Computed values

BeCdSeTe (P-4m2)
functional: r²SCAN
density: 5.354 g/cm³
mean distance to the nearest neighbour: 2.461 Å
lattice constant a: 4.103 Å
lattice constant c: 12.09 Å
mean distance from the Be site to its 4 nearest neighbours: 2.401 Å

Sc5Al (P-62m)
functional: r²SCAN
density: 3.035 g/cm³
mean distance to the nearest neighbour: 3.093 Å
lattice constant a: 5.599 Å
lattice constant c: 5.073 Å
mean distance from the Sc site to its 12 nearest neighbours: 3.200 Å

AgAlTiTe4 (#82)
functional: r²SCAN
density: 4.985 g/cm³
mean distance to the nearest neighbour: 2.652 Å
lattice constant a: 6.250 Å
lattice constant c: 11.82 Å
mean distance from the Ti site to its 4 nearest neighbours: 2.627 Å

PdPt2PTe (#11)
functional: r²SCAN
density: 11.82 g/cm³
mean distance to the nearest neighbour: 2.356 Å
lattice constant a: 6.126 Å
lattice constant b: 3.858 Å
lattice constant c: 7.787 Å
β of the conventional cell: 90.92 °

Li2CdSiS2Se2 (#7)
functional: r²SCAN
density: 3.534 g/cm³
mean distance to the nearest neighbour: 2.296 Å
lattice constant a: 6.834 Å
lattice constant b: 7.946 Å
lattice constant c: 7.942 Å
β of the conventional cell: 124.9 °

Te2AsPCl2 (#8)
functional: r2SCAN+D3(BJ)
density: 4.540 g/cm³
mean distance to the nearest neighbour: 2.551 Å
lattice constant a: 25.59 Å
lattice constant b: 3.804 Å
lattice constant c: 6.716 Å
β of the conventional cell: 104.8 °

In2B4N5P (#156)
functional: rev-vdW-DF2
density: 4.070 g/cm³
mean distance to the nearest neighbour: 1.832 Å
lattice constant a: 2.600 Å
lattice constant c: 26.05 Å
mean distance from the In site to its first shell of neighbours: 2.762 Å

CsTaF3 (#194)
functional: r²SCAN
density: 6.601 g/cm³
mean distance to the nearest neighbour: 2.421 Å
lattice constant a: 6.705 Å
lattice constant c: 4.792 Å
mean distance from the F site to its 2 nearest neighbours: 2.252 Å

C4H10O (#1)
functional: rVV10
density: 1.106 g/cm³
mean distance to the nearest neighbour: 1.087 Å

WMoN2 (P-6m2)
functional: r²SCAN
density: 12.58 g/cm³
mean distance to the nearest neighbour: 2.169 Å
lattice constant a: 2.859 Å
lattice constant c: 5.740 Å
mean distance from the W site to its 6 nearest neighbours: 2.150 Å

Nb3GeO6 (#182)
functional: r²SCAN
density: 5.636 g/cm³
mean distance to the nearest neighbour: 2.120 Å
lattice constant a: 5.085 Å
lattice constant c: 11.77 Å
mean distance from the Ge site to its 6 nearest neighbours: 2.353 Å

FeRhO4 (#44)
functional: GGA-PBEsol
density: 6.534 g/cm³
mean distance to the nearest neighbour: 1.861 Å
lattice constant a: 6.189 Å
lattice constant b: 6.189 Å
lattice constant c: 5.911 Å
mean distance from the Rh site to its 6 nearest neighbours: 1.938 Å

magnesium gallium oxide (#62)
functional: r²SCAN
density: 5.696 g/cm³
mean distance to the nearest neighbour: 1.979 Å
lattice constant a: 9.039 Å
lattice constant b: 2.890 Å
lattice constant c: 10.17 Å
mean distance from the Mg site to its 8 nearest neighbours: 2.298 Å
observed: MgGa2O4 (spinel, Fd-3m): density = 5.298 g/cm³ (X-ray density)

ZrRuFeSn (#216)
functional: r²SCAN
density: 9.572 g/cm³
mean distance to the nearest neighbour: 2.744 Å
lattice constant a: 6.338 Å
mean distance from the Sn site to its 8 nearest neighbours: 2.744 Å

Mo2W2S5Te3 (#156)
functional: r2SCAN+D3(BJ)
density: 7.494 g/cm³
mean distance to the nearest neighbour: 2.490 Å
lattice constant a: 3.295 Å
lattice constant c: 25.98 Å
mean distance from the W site to its first shell of neighbours: 2.429 Å

FePd8 (#139)
functional: GGA-PBEsol
density: 11.72 g/cm³
mean distance to the nearest neighbour: 2.686 Å
lattice constant a: 8.186 Å
lattice constant c: 3.836 Å
mean distance from the Pd site to its 12 nearest neighbours: 2.727 Å